Computed values

clean ruthenium (0001) surface, reaction BuNH2 → C4H10N* + H* (by N-H scission; BuNH2 = butylamine), surface cell area 1.01 nm² / optB88-vdW//r2SCAN+rVV10 (remark: not checked against measurements) / reaction energy to the adsorbed products, relative to the separated reactants -1.71 eV
SiHBr₃(a) → SiHBr₂(a) + Br(a) on the Si-terminated (112) face of the tetragonal polymorph of MoSi₂ / harmonic transition-state theory on rev-vdW-DF2 (remark: this method missed its lab check on barriers) / log₁₀ of the forward rate constant kf (s⁻¹) at 200 °C 9.0 / log₁₀ of the forward rate constant kf (s⁻¹) at 300 °C 9.7 / log₁₀ of the forward rate constant kf (s⁻¹) at 400 °C 10.1 / log10 kb (s⁻¹ per site, unit coverages) at 300 °C -3.1 / log10 of the reaction probability per gas-surface collision at 300 °C -3.1